Simulation summary

Calculations on W adatom on free-standing single-layer 1H-MoS$_2$ containing three empty S columns about one ring with rev-vdW-DF2 on r²SCAN+rVV10 geometries (remark: not checked against measurements; may not be converged; leaving the opening costs more) yield a barrier to cross the sheet from its landing position of 2.10 eV.
Calculations on one Cs atom on free-standing monolayer 1H-MoSe2 with one Se vacancy in the upper face with rev-vdW-DF2 on r²SCAN+rVV10 geometries (remark: not checked against measurements) yield a penetration barrier from above, relative to the landing site of 9.26 eV and a crossing barrier from the lower face to the upper face, with the landed adatom as initial state of 8.79 eV.
Calculations on single W atom on freestanding pristine monolayer 1T-TiS$_2$ with r²SCAN+rVV10 (remark: not checked against measurements; a trap on the path costs more to leave; assumes that the spin changes freely) yield a barrier to cross the sheet from its landing position of 0.77 eV.
Calculations on an isolated Au atom on suspended defect-free single-layer h-BN, strained 4% biaxially in tension with rev-vdW-DF2 on r²SCAN+rVV10 geometries (remark: not checked against measurements) yield a barrier to cross the sheet from its landing position of 7.12 eV.
With rev-vdW-DF2, we obtain for single Bi atom on free-standing ML 1H-NbS$_2$ with one empty S column (remark: not checked against measurements) a barrier to cross the sheet from its landing position of 2.10 eV.
Calculations on Mg adatom on free-standing h-BN monolayer containing a four-atom nanopore (one N and its three nearest neighbours) with O in place of its 6 rim atoms with r²SCAN+rVV10 (remark: not checked against measurements; the saddle is unconfirmed) yield a barrier to cross the sheet from its landing position of 0.92 eV.
With rev-vdW-DF2, we obtain for single Au atom on free-standing ML 1H-NbS$_2$ with one empty S column (remark: not checked against measurements; leaving the opening costs more) a barrier to cross the sheet from its landing position of 1.36 eV.
Calculations on one Re atom on free-standing 1L 1H-MoS$_2$ with a 21.8°-misoriented 5-7 tilt boundary with Mo-Mo bonds with RPBE on r²SCAN+rVV10 geometries (remark: not checked against measurements; the saddle is unconfirmed; leaving the opening costs more) yield a barrier to cross the sheet from its landing position of 0.76 eV.
With HSE06+rVV10 on r²SCAN+rVV10 geometries, we obtain for Au (single atom) / free-standing pristine 1L 1H-MoTe$_2$ (remark: not checked against measurements) a barrier to cross the sheet from its landing position of 1.73 eV.
With RPBE on r²SCAN+rVV10 geometries, we obtain for Na single atom on pristine GaSe monolayer, free-standing (remark: not checked against measurements) a barrier to cross the sheet from its landing position of 1.72 eV.
With HSE06+rVV10 on r²SCAN+rVV10 geometries, we obtain for one magnesium atom on free-standing monolayer 1H-WSe$_2$ with a vacancy of one tungsten and three of its selenium neighbours (cut from the upper face) (remark: not checked against measurements; leaving the opening costs more) a penetration barrier from above, relative to the landing site of 0.40 eV and a crossing barrier from the lower face to the upper face, with the landed adatom as initial state of 0.08 eV.
Calculations on Co (single atom) / free-standing pristine 1L 1H-MoSe$_2$ with RPBE on r²SCAN+rVV10 geometries (remark: not checked against measurements) yield a barrier to cross the sheet from its landing position of 0.81 eV.